DFT (PBEsol) predicts that Ti2NiHfSi4 (P4/mmm) has a density of 6.563 g/cm³, a mean distance to the nearest neighbour of 2.692 Å, a lattice constant a of 3.808 Å, a lattice constant c of 7.770 Å and a mean distance from the Ni site to its 12 nearest neighbours of 2.723 Å.

HSE06 hybrid DFT predicts that a 2D sheet of moly disulfide has a computed band gap of 2.32 eV.

PET-MAD-S 1.6 (machine-learned potential) predicts that SnGe2Si7 (R3m) (+2.25% biaxial strain in the (0001) plane) has a volume of 22.7 Å³ per atom.

GFN1-xTB (tight binding) gives germanium carbide (P6_3/mmc) (at 0.5 GPa) (remark: doubtful: it relaxed to a cell whose proportions differ from the given one's by over 8%) a computed smallest direct gap of 1.724 eV.

DFT (PBE) gives Bi2GaAl (P4/mmm) a lowest optical phonon at the zone centre (negative if imaginary) of -49.58 cm⁻¹.

DFT (PBEsol) gives CoRh (P-6m2) (+1% biaxial strain in the (11-20) plane) a lattice constant a of 2.635 Å, a lattice constant c of 4.182 Å, a density of 10.78 g/cm³, a mean distance to the nearest neighbour of 2.581 Å, a shortest distance from Rh to its first shell of neighbours of 2.581 Å and a longest distance from Rh to its first shell of neighbours of 2.635 Å.

DFT (PBEsol) predicts that Ca3AsBr3 (Pm-3m) has a bulk modulus of 38 GPa.

DFT (PBEsol) predicts that BaPSe3 (P2_1/c) (on the lattice of BaPS3) has a hole mass (harmonic mean over directions) of 0.794 m_e.